{"formula": "Ti GB diffusion in bcc W (along the Σ3(112)[1-10] STGB)", "xc": "RPBE", "remark": "the same calculation in r2SCAN missed its lab check", "diffusion barrier of the Ti_WV_W pair along [1-10] [eV]": 1.63, "diffusion barrier of the Ti_WV_W pair along [11-1] [eV]": 1.56}